LDA predicts that the (010) surface of Cd2ZnS2Te (space group Cm, monoclinic) (4.1 Å thick layer) (remark: doubtful: it includes the strain energy of another functional's geometry) has a surface energy per unit area of 0.4 J m⁻².
MACE-MPA-0 (machine-learned potential) gives the (100) surface of MoCo2Pt (space group I-4m2) (7.3 Å film) a surface energy per unit area of 2.5 J m⁻².
GGA-PBEsol predicts that the (100) surface of CaMnFeSi2 (space group I-4m2, tetragonal) (5.8 Å thick layer) has a surface energy per unit area of 1.9 J m⁻².
HSE gives the (111) surface of L12 VPd3 (8.9 Å thick layer) (remark: doubtful: it includes the strain energy of another functional's geometry) a surface energy per unit area of 1.2 J m⁻².